First-principles data

At the DFT-PBEsol level, the IrRh$_{2}$CoAl$_{4}$ (11-20) surface (R-3m) (8.3 Å slab) shows a surface energy σ of 2.18 J m-2. At the DFT (LDA) level, the PdCo$_{2}$Ge$_{2}$ (100) surface (P4/mbm) (6.8 Å slab) (remark: doubtful: it includes the strain energy of another functional's geometry) shows a surface energy σ of 2.47 J m-2. At the DFT-r2SCAN level, the K$_{2}$Na$_{2}$HgAs$_{2}$ (11-20) surface (R-3m) (8.0 Å slab) shows a surface energy σ of 0.30 J m-2. According to DFT (LDA), the LaGa$_{2}$Al$_{4}$ (100) surface (Cmmm) (4.2 Å slab) (remark: doubtful: it includes the strain energy of another functional's geometry) has a surface energy σ of 1.06 J m-2.